Q: What does r2SCAN on HSE06 geometries give for Sn on Si's site next to a vacancy of Si in diamond cubic Si (space group Fd-3m) (charge -1, spin 1/2, about C2h symmetry, nucleus: Si with 3 Si at 2.34 to 2.40 Å and 1 Sn at 2.84 Å, with the most spin, mean of 4 alike) (remark: sensitive to the k-mesh; the isotropic part lacks core polarization)?
A: The isotropic ²⁹Si hyperfine coupling a is -152 MHz and the axial ²⁹Si hyperfine coupling b (A∥ = a + 2b) is -18.6 MHz.